At the revPBE level, Au4BiPb in F-43m, cubic shows a DOS within ~0.4 eV of EF of 0.315 states/eV per atom.

According to PBEsol, ZrHfO4 in I41/a (remark: without LO-TO splitting) has a highest-frequency Γ mode without LO–TO splitting of 699 cm^-1.

At the r²SCAN level, Li2ZrN2 in P-3m1 (-0.8% biaxial strain in the (0001) plane) shows a CBM effective mass of 0.73 m0.

At the LDA (VWN) level, HfZrCSi in P4/mmm, tetragonal shows a DOS within ~0.2 eV of EF of 0.191 states/eV per atom and a Fermi velocity averaged over the Fermi surface of 4.217 10⁵ m/s.